## Na2Li2ZrO4 (space group C2/m)
PBEsol results
remark: without LO-TO splitting
maximum zone-center phonon frequency (no LO-TO splitting): 618 cm⁻¹

## TiNb2C2 (space group Immm, orthorhombic)
HSE06 results
remark: without LO-TO splitting
maximum zone-center phonon frequency (no LO-TO splitting): 660 cm⁻¹

## Cs2GeCl5Br (space group I4mm, tetragonal), -0.8% uniaxial strain along [110]
PBEsol results
remark: without LO-TO splitting
maximum zone-center phonon frequency (no LO-TO splitting): 295 cm⁻¹

## W3TaSe4Te4 (space group Pmm2)
rVV10 results
remark: without LO-TO splitting
maximum zone-center phonon frequency (no LO-TO splitting): 253 cm⁻¹